crystal  symmetry  system  method  remark  result
In2NAs  Pmc2_1  (110) slab, film 10.1 angstroms in thickness  CHGNet 0.3.0 (machine-learned potential)  -  surface energy per unit area 0.19 J m⁻²
BaSrTaNbO6  F-43m  -  mBEEF  -  average DOS within approximately ±0.4 eV of the Fermi level 0.264 states/eV per atom
anti-ThCr2Si2-type La2BiO2  -  titanium atom occupying a lanthanum lattice site, 1 of 10 replaced  DFT-LDA  -  ΔE_sub 2.08 eV
Ti3Zn2N  P4132  neutral Zn vacancy, 24-atom cell, from the pure elements  r²SCAN  -  formation energy E_f 2.39 eV
HfNi2Ga  Fm-3m  -  r2SCAN+rVV10  -  theoretical band gap 0.00 eV
Ni3Sb  Pm-3m  (111) slab, film 8.5 angstroms in thickness  TM  -  average DOS within approximately ±0.2 eV of the Fermi level 0.765 states/eV per atom
In2W3O12  Pbcn  -  optB86b-vdW  doubtful: it includes the strain energy of another functional's geometry  E_form -2.04 eV per atom
Hf2Zr2TiS10  Cm  -  M06-2X  -  theoretical largest eigenvalue gap in the neighborhood of the Fermi level 3.851 eV; theoretical gap between the highest occupied and lowest unoccupied levels 3.851 eV